Calculated properties

crystal  system  functional  remark  result
gas-phase dissociative electron attachment e⁻ + MoCp2(OH) → MoCp2⁻ + OH  -  r2SCAN-D4//ωB97X-D3(BJ)  not checked against measurements  thermochemical onset at 0 K 2.68 eV
monoclinic HfO2  Mg dopant on a Hf site (MgHf), spin-polarized, total moment 1 μB at charge state +1 and 0 μB at charge state 0  DD-r2SCAN  the same atoms are lower as another defect  (1+/0) level relative to the valence band maximum 1.12 eV; (1+/0) level's depth below the conduction band minimum 5.46 eV
wurtzite AlN co-doped with Ca (12.5% of cation sites) and Hf (12.5% of cation sites)  stress-free, single Al36Ca6Hf6N48 special quasirandom structure, lowest-barrier path found without constraints for polarization reversal in 48 formula units  GGA-PBEsol  not checked against measurements  polarisation switching barrier 57.5 meV per formula unit
amorphous In-Ga-Zn oxide (In:Ga:Zn = 3:1:2)  Ga atom (bonded to 4 O; 3.58 Å from the defect) at an O vacancy (charge +2; the missing O was bonded to 1 In and 2 Zn; nearest metals Zn at 2.2 Å, In at 2.6 Å, Zn at 2.9 Å, Zn at 3.2 Å and In at 3.2 Å)  r²SCAN  not checked against measurements; a learned potential made the glass; without the cell's charged background, about 0.2 eV higher per unit of positive charge; with the core hole its sign may differ  Ga 1s binding energy shift in the initial-state approximation, relative to the Ga mean in the pristine film 0.52 eV; initial-state Ga 1s core-level shift (CLS) from the same atom's binding energy in the pristine structure 0.11 eV